{"formula": "SnPtPa", "sg": "F-43m", "xc": "r²SCAN", "B0 [GPa]": 112}